* adsorbed SiF₂ on TMS-capped α-cristobalite SiO₂(101), 2.4 O-TMS/nm² and 2.4 OH/nm², adsorbed as the whole molecule, 0.61 per square nanometre: r2SCAN+rVV10 (remark: not checked against measurements; distant slab atoms move, so it may depend on the cell's size; one of several forms of this termination; at best metastable, as a reacted form is lower in r2SCAN+rVV10) E_ads (negative for stable adsorption) -0.73 eV